DFT results

Compound  Case  Theory  Remark  Result
amorphous In-Ga-Zn oxide (In:Ga:Zn = 4:2:3)  O atom (bonded to 2 In and 1 Ga; 3.24 Å from the defect) at interstitial H (charge -1; as a hydroxyl; nearest metals Zn at 2.3 Å, Zn at 2.3 Å, Zn at 2.5 Å, In at 2.7 Å and In at 3.1 Å)  HSE06 on r²SCAN geometries  such values missed their lab check; a learned potential made the glass; it may ionize in a larger cell; metals trap two of the electrons, and in HSE06 such forms are almost never as stable as charge +1  ¹⁷O NMR quadrupolar coupling parameter C_Q 5.77 MHz
adsorbed SiF$_2$CH$_3$ on Ir(111)  -  r²SCAN+rVV10//rev-vdW-DF2  the same calculation in rev-vdW-DF2 missed its lab check  ΔE$_{form}$ (ref. CH$_4$(g), SiH$_4$(g), HF(g), H$_2$(g)) -4.11 eV